Simulation summary

Within r²SCAN, ScTaCo4 (space group F-43m) is found to have an ε_2^inter(0.5 eV) of 82, an ε_2^inter(0.75 eV) of 58, an ε_2^inter(1 eV) of 49, an ε_2^inter(1.25 eV) of 45, an ε_2^inter(1.5 eV) of 40 and an ε_2^inter(2 eV) of 31. Within r2SCAN+rVV10, PbScInBr6 (space group P312) is found to have a Pugh's ratio B/G of 4.28, a longitudinal sound velocity v_L of 2.36 km/s, a speed of sound (transverse waves) of 1.00 km/s, an average elastic wave velocity v_m of 1.13 km/s, a Debye characteristic temperature of 103 K and a κ_min of 0.23 W/mK. Within r2SCAN+rVV10, C10H12Se4 (space group P2_1/c) is found to have a m_e* of 2.20 m₀. Sr2Pd2Bi (space group C2/c) was studied in r2SCAN+rVV10, where its density of states at the Fermi level equals 0.43 per eV per atom. Ta2PtCu (space group Pmm2) was studied in r²SCAN, where its ε_2^inter(0.5 eV) equals 63, its ε_2^inter(0.75 eV) equals 44, its ε_2^inter(1 eV) equals 29, its ε_2^inter(1.25 eV) equals 29, its ε_2^inter(1.5 eV) equals 23 and its ε_2^inter(2 eV) equals 22. C12H8Ag2FeN8 (space group C2/c) was studied in HSE06, where its theoretical min. direct gap equals 3.13 eV and its theoretical E_gap with SO coupling equals 3.09 eV. Within r²SCAN, BaYbIr2N2 (space group P-4m2) is found to have a magnetization of 0.048 T and a P(E_F) of -65 %. Li3Tb3ZrS8 (space group R-3m) was studied in r²SCAN, where its shortest Zr–S distance equals 2.59 Å, its shortest Li–S distance equals 2.71 Å and its shortest Tb–S distance equals 2.73 Å. Within r2SCAN+rVV10, KMnBi (space group P4/nmm) is found to have a per-atom electron population of the occupied K(3p) states of 6.0, a mean energy of the filled potassium 3p states measured from the valence band edge of -14.84 eV, a per-atom electron population of the occupied Mn(3d) states of 5.4, a mean energy of the filled manganese 3d states measured from the valence band edge of -3.30 eV, a per-atom electron population of the occupied Bi(6s) states of 1.8 and a mean energy of the filled bismuth 6s states measured from the valence band edge of -10.46 eV. Ba2PdPtIn4 (space group Amm2) was studied in r²SCAN, where its Ba 5d partial density of states at the Fermi level per eV per Ba atom equals 0.36, its Pd 4d partial density of states at the Fermi level per eV per Pd atom equals 0.15, its Pt 5d partial density of states at the Fermi level per eV per Pt atom equals 0.20, its In 5s partial density of states at the Fermi level per eV per In atom equals 0.054 and its In 5p partial density of states at the Fermi level per eV per In atom equals 0.44. Sr3In2Si4 (space group C2/m) was studied in r²SCAN, where its mean atomic volume equals 25.7 Å³/atom. Within r²SCAN, Mg2Pd3P2 (space group C2/m) is found to have a free-carrier plasma frequency of 3.73 eV, a √⟨v_F²⟩ of 4.82 ×10⁵ m/s, a ρλ of 18.7 ×10⁻¹⁶ Ω m², an ω_p,min of 2.95 eV, a largest principal value of ω_p of 4.25 eV and a resistivity × MFP along the best axis of 14.1 ×10⁻¹⁶ Ω m².